Calculated properties

ordered CdS0.5Se0.5 in Pmmn, (100) surface, 7.8 Å thick by N12-SX => calculated minimum vertical band gap 0.977 eV
Na2TiTeO6 in R-3 by r2SCAN => calculated minimum vertical band gap 2.673 eV
Sr2MgS3 in P-3m1, (10-10) surface, 10.5 Å thick by HISS => calculated minimum vertical band gap 2.817 eV
ordered PbS0.6Te0.4 in R-3m, (010) surface, 8.7 Å thick by PBEsol => calculated minimum vertical band gap 1.148 eV